Compound, Space group, Case, Method, Remark, Result
Cs₂NiO₆Te, P3̄m1, -, GGA-PBEsol, -, lowest q = 0 optical phonon frequency ν_opt (minus sign if imaginary) 43.78 cm-1; average ε_∞ 4.019; directionally averaged long-wavelength refractive index 2.005
C₃₄H₄₂N₆NiS₄, P1̄, pressure: 3 GPa, rVV10, doubtful: the cell isn't fully relaxed, lowest q = 0 optical phonon frequency ν_opt (minus sign if imaginary) 28.88 cm-1